Computed values

We ran r²SCAN on Ag4AuZn10 (C2/m) and found that its nearest neighbours (Ag–Zn) is 2.63 Å and its nearest neighbours (Au–Zn) is 2.63 Å.
When NiRh2 (Immm) is calculated with r²SCAN, the nearest neighbours (Rh–Rh) is 2.60 Å and the nearest neighbours (Ni–Rh) is 2.62 Å.
We ran r²SCAN on GdYO2 (P63/mmc) and found that its nearest neighbours (Gd–O) is 2.24 Å and its nearest neighbours (Y–O) is 2.32 Å.
When AuTiF6 (C2/m) is calculated with r2SCAN+U+rVV10, the nearest neighbours (Ti–F) is 1.82 Å and the nearest neighbours (Au–F) is 2.10 Å.
We ran r2SCAN+U on Ba2CaNpO6 (P21/c) and found that its nearest neighbours (Np–O) is 2.07 Å, its nearest neighbours (Ca–O) is 2.32 Å and its nearest neighbours (Ba–O) is 2.70 Å.
When La5PdBi2 (Pnma) is calculated with r2SCAN+rVV10, the nearest neighbours (La–Pd) is 2.92 Å and the nearest neighbours (La–Bi) is 3.34 Å.
When Rb2AcNpTe4 (P2/m) is calculated with r2SCAN+rVV10, the nearest neighbours (Np–Te) is 3.20 Å, the nearest neighbours (Ac–Te) is 3.32 Å and the nearest neighbours (Rb–Te) is 3.61 Å.
When YZnGa3 (I4mm) is calculated with r²SCAN, the nearest neighbours (Zn–Ga) is 2.36 Å and the nearest neighbours (Y–Ga) is 3.17 Å.
We ran r²SCAN on Ca5AgGa4 (P4/mmm) and found that its nearest neighbours (Ca–Ga) is 3.14 Å and its nearest neighbours (Ca–Ag) is 3.20 Å.
We ran r²SCAN on K2BeSi4O10 (P21/c) and found that its nearest neighbours (Si–O) is 1.57 Å, its nearest neighbours (Be–O) is 1.60 Å and its nearest neighbours (K–O) is 2.65 Å.
When SrLa2Au3 (Cmmm) is calculated with r²SCAN, the nearest neighbours (La–Au) is 3.17 Å and the nearest neighbours (Sr–Au) is 3.26 Å.
When ScZr3Al2 (Pnma) is calculated with r²SCAN, the nearest neighbours (Zr–Al) is 2.92 Å and the nearest neighbours (Sc–Al) is 3.00 Å.
When Cs6HI3Cl2 (C2/m) is calculated with r2SCAN+rVV10, the nearest neighbours (Cs–H) is 3.32 Å, the nearest neighbours (Cs–Cl) is 3.47 Å and the nearest neighbours (Cs–I) is 3.76 Å.
We ran r²SCAN on CoNi9Sb2 (P4/mmm) and found that its nearest neighbours (Co–Ni) is 2.46 Å, its nearest neighbours (Ni–Ni) is 2.46 Å and its nearest neighbours (Ni–Sb) is 2.58 Å.
We ran r²SCAN on Ca2CuZn (Amm2) and found that its nearest neighbours (Cu–Zn) is 2.48 Å, its nearest neighbours (Ca–Cu) is 3.06 Å and its nearest neighbours (Ca–Zn) is 3.07 Å.
When LiAu(IO3)4 (P-1) is calculated with r2SCAN+rVV10, the nearest neighbours (I–O) is 1.77 Å, the nearest neighbours (Au–O) is 2.00 Å and the nearest neighbours (Li–O) is 2.01 Å.
When NaCeP2Se6 (P21/c) is calculated with r2SCAN+rVV10, the nearest neighbours (P–Se) is 2.16 Å, the nearest neighbours (Ce–Se) is 3.05 Å and the nearest neighbours (Na–Se) is 3.07 Å.
We ran r²SCAN on Y4Pd2O (P21/m) and found that its nearest neighbours (Y–O) is 2.20 Å and its nearest neighbours (Y–Pd) is 2.84 Å.
When CuAuAl2 (Pmm2) is calculated with r²SCAN, the nearest neighbours (Cu–Al) is 2.54 Å and the nearest neighbours (Au–Al) is 2.57 Å.
When In3Se2 (Fdd2) is calculated with r2SCAN+rVV10, the nearest neighbours (In–Se) is 2.80 Å.
We ran r²SCAN on K2LiPu3O12 (R-3m) and found that its nearest neighbours (Pu–O) is 1.79 Å, its nearest neighbours (Li–O) is 2.05 Å and its nearest neighbours (K–O) is 3.21 Å.
When C13H12N2O2 (P21) is calculated with r2SCAN+rVV10, the nearest neighbours (H–N) is 1.01 Å, the nearest neighbours (C–H) is 1.08 Å, the nearest neighbours (O–N) is 1.23 Å, the nearest neighbours (C–N) is 1.36 Å and the nearest neighbours (C–C) is 1.38 Å.
We ran r²SCAN on Sc4Rh2PdAg (R-3m) and found that its nearest neighbours (Sc–Pd) is 2.80 Å, its nearest neighbours (Sc–Rh) is 2.80 Å and its nearest neighbours (Sc–Ag) is 2.86 Å.
When Y4In3Te8 (C2/m) is calculated with r2SCAN+rVV10, the nearest neighbours (Y–Te) is 3.04 Å and the nearest neighbours (In–Te) is 3.12 Å.
We ran r²SCAN on Rh2Ge3 (C2/m) and found that its nearest neighbours (Rh–Ge) is 2.44 Å.
We ran r²SCAN on CaMg6Si2 (P4/mmm) and found that its nearest neighbours (Si–Si) is 2.39 Å, its nearest neighbours (Mg–Si) is 2.72 Å, its nearest neighbours (Mg–Mg) is 3.09 Å and its nearest neighbours (Ca–Si) is 3.31 Å.
We ran r²SCAN on TmCuSn (P63/mmc) and found that its nearest neighbours (Cu–Sn) is 2.57 Å and its nearest neighbours (Tm–Cu) is 3.15 Å.
We ran r2SCAN+rVV10 on CsTmCdTe3 (Cmcm) and found that its nearest neighbours (Cd–Te) is 2.78 Å, its nearest neighbours (Tm–Te) is 3.08 Å and its nearest neighbours (Cs–Te) is 3.82 Å.
We ran r²SCAN on Au2Sn3 (C2/m) and found that its nearest neighbours (Au–Sn) is 2.72 Å.
We ran r²SCAN on CuZn13 (C2/m) and found that its nearest neighbours (Zn–Zn) is 2.49 Å and its nearest neighbours (Cu–Zn) is 2.55 Å.
When Ba3In2Sn9 (Immm) is calculated with r²SCAN, the nearest neighbours (In–Sn) is 3.01 Å, the nearest neighbours (Sn–Sn) is 3.04 Å, the nearest neighbours (Ba–In) is 3.55 Å and the nearest neighbours (Ba–Sn) is 3.76 Å.
When Hf4PdGa (I422) is calculated with r²SCAN, the nearest neighbours (Pd–Ga) is 2.64 Å and the nearest neighbours (Hf–Pd) is 2.84 Å.